The 197Au Mössbauer spectrum of Ca8NiAu2 (C2/m) was studied in DFT-r2SCAN, where its Au Mössbauer ΔEQ equals 1.29 mm/s, its gold electric field gradient (Vzz) equals 12.2 ×10²¹ V/m² and its EFG asymmetry parameter η at the Au site equals 0.15.

A Zr-on-Ti antisite defect in monoclinic ZrTiO₄ (P2/c, no. 13) (in the growth that favours it most) was studied in r2SCAN with HSE06 band edges, where its defect formation energy at mid-gap equals 0.68 eV.

Within HSE06 + SOC, orthorhombic CaYCuSeS₂ (Cmcm, no. 63) is found to have an intrinsic conductivity per unit relaxation time (σ/τ) at T = 900 K of 2e-05 ×10¹⁸ per Ω m s.

Within DFT-r2SCAN, the 197Au Mössbauer spectrum of BaAuZn2P (I4mm) is found to have an Au Mössbauer ΔEQ of -1.05 mm/s, a gold electric field gradient (Vzz) of -9.94 ×10²¹ V/m² and an EFG asymmetry parameter η at the Au site of 0.00.

tetragonal Ba₂Pd₃AuGe₄ (P4̄m2, no. 115) was studied in DFT-r2SCAN, where its gold electric field gradient (Vzz) equals 10.2 ×10²¹ V/m² and its EFG asymmetry parameter η at the Au site equals 0.00.

A substitutional N impurity at the O site in hexagonal Ba₃(BO₃)P (P6₃/mmc, no. 194) was studied in r2SCAN with HSE06 band edges (remark: further charges may be stable), where its acceptor ionization energy (-/0) equals 0.53 eV.

V3PtC (R-3m) was studied in DFT-r2SCAN, where its ħω_p (intraband, unscreened) equals 2.27 eV, its unscreened plasma energy (minimum over polarisation directions) equals 2.21 eV, its first (lowest) plasmon energy equals 11.07 eV, its total solar absorptance of an opaque surface equals 42 %, its daylight transmission at 10 nm thickness equals 20 % and its average imaginary part of the interband relative permittivity (800–2500 nm) equals 46.

tetragonal V₄Ru₅Cu (P4/mmm, no. 123) was studied in r2SCAN + SOC, where its magneto-crystalline anisotropy energy density K_MCA equals -0.019 MJ/m³ and its MCA energy equals -0.0077 meV per magnetic atom.

Within DFT-r2SCAN, zinc blende CoN is found to have a Co RMS displacement per axis at 298 K of 0.078 Å and a N RMS displacement per axis at 298 K of 0.083 Å.

Within r2SCAN with HSE06 band edges, a La monovacancy in orthorhombic LaYO₃ (Pnma, no. 62) (in the growth that favours it most) is found to have a formation energy in the +1 charge state with the Fermi level at the valence band maximum of 3.16 eV, a formation energy in the -1 charge state with the Fermi level at the valence band maximum of 5.60 eV and a formation energy in the -3 charge state with the Fermi level at the valence band maximum of 8.44 eV.

MnPS3 (P21/c) was studied in r2SCAN + SOC, where its magneto-crystalline anisotropy energy density K_MCA equals 0.0026 MJ/m³ and its MCA energy equals 0.0017 meV per magnetic atom.

Within r2SCAN shifted to the HSE06 gap, rhombohedral CaBiTi(PO₄)₃ (R3c, no. 161) is found to have a direct absorption onset at α = 10 μm⁻¹ of 4.27 eV.